Computed values

otherwise clean Si(001)-(2×1) surface, reaction C(CH3)3* → H* + CH2C(CH3)2(g) (β-hydride elimination; the group's β H atom goes to a surface Si atom that is two bonds from its site) at the two atoms of one dimer (Si-C(CH3)3 and Si-H), surface cell area 2.36 nm²
functional: RPBE//r2SCAN+rVV10
remark: not checked against measurements; a state with two lone dangling bonds may have a lower, spin-polarized form
activation energy: 1.89 eV
barrier for the back reaction of the adsorbed products: 1.11 eV
overall energy barrier including desorption (largest rise from any state to a later one): 1.89 eV

alpha-cristobalite SiO2 (101) surface, single silanol coverage 4.9 /nm², reaction O-SiH2(NEt2)* → O-SiH2(NHEt)* + CH2=CH2 (alkene elimination; following O-H* + SiH2(NEt2)2 → O-SiH2(NEt2)* + HNEt2; the grafted Si is bonded to one O of the surface), surface cell area 1.63 nm²
functional: ωB97M-V//r2SCAN+rVV10 with a CCSD(T) cluster correction
remark: not checked against measurements
activation energy: 2.35 eV
barrier for the back reaction of the adsorbed products: 1.55 eV

β-Si3N4(0001) substrate with reactive-site densities of 6.0 NH2/nm² and 6.0 NH/nm², reaction Hf-N-H* + Si2Cl6 → Hf-N-Si(SiCl3)Cl2* + HCl (next cycle's ligand exchange; following N-H* + HfCl4 → N-HfCl3* + HCl and then N-HfCl3* + NH3 → N-HfCl2(NH2)* + HCl and then N-HfCl2(NH2)* + NH3 → N-HfCl(NH2)2* + HCl and then N-HfCl(NH2)2* + NH3 → N-Hf(NH2)3* + HCl; the grafted Hf is bonded to one N and two NH2 of the surface; SiCl3 = trichlorosilyl), surface cell area 1.50 nm²
functional: ωB97M-V//r2SCAN+rVV10
remark: r2SCAN+rVV10 missed its lab check on barriers; a higher saddle may lie on the way; a lower path may exist
activation barrier relative to the adsorbed state: 0.57 eV
ETS relative to separated reactants: -1.37 eV
reverse activation energy from an intermediate: 0.10 eV
overall energy barrier including desorption (largest rise from any state to a later one): 1.20 eV

Si0.5Ge0.5(100)-(2×1), with one Cl on each dimer atom, etch step (*Ge)(*Si)GeCl2 + HCl(g) → (*Si)GeCl3 + *GeH (HCl breaking the Ge-Ge back bond; once the site has reacted with 1 Cl2), at the Ge that starts bonded to Cl at 2.18, Cl at 2.27, Si at 2.44 and Ge at 2.52 Å, whose 2.52 Å bond breaks, 1.22 nm² cell
functional: HSE06-D3(BJ)//r2SCAN+rVV10
remark: r2SCAN+rVV10 missed its lab check on barriers; includes the strain of a crowded layer; one random arrangement of the alloy
activation barrier relative to the adsorbed reactants: 1.60 eV
TS energy relative to isolated reactants: 1.44 eV
backward activation energy Ea,b: 1.73 eV
Ea,overall (largest value of later-state energy minus earlier-state energy): 1.60 eV

unpassivated clean AlN(10-10) surface, reaction Zn (adatom) + Al (top layer) → Zn (top layer) + Al (adatom) (an adatom's exchange into the top layer), surface cell area 1.23 nm²
functional: RPBE//r2SCAN+rVV10
remark: not checked against measurements
activation energy: 2.25 eV
ΔE‡_rev: 0.61 eV

H-covered InP(001)-2×2, reaction In(CH3)3(g) + H* → In(CH3)2* + CH4(g) (exchange with a surface group; the molecule's C atom bonds to the surface group's H atom, and the rest of the molecule stays on the surface) at a surface P atom, one H on each dimer, 1.39 nm² cell
functional: rev-vdW-DF2//r2SCAN+rVV10
remark: not checked against measurements
activation barrier relative to the adsorbed state: 0.92 eV
ETS relative to separated reactants: 0.08 eV
barrier for the back reaction of the adsorbed products: 1.33 eV

amorphous HfO2 with 6.7 OH per nm², reaction C4H10O3P* + H2O → BuPO3H2 + OH* at a full inhibitor layer of butylphosphonic acid (bound by BuPO3H2 + OH* → PC4H10O3* + H2O; 3.3 per nm²), 1.19 nm² cell
functional: r2SCAN+rVV10
remark: this method missed its lab check on layers' densities and losses; includes a rearrangement of the surface; one patch of a glass that a learned potential made; the saddle may be that of another motion
activation energy from the adsorbed state: 0.91 eV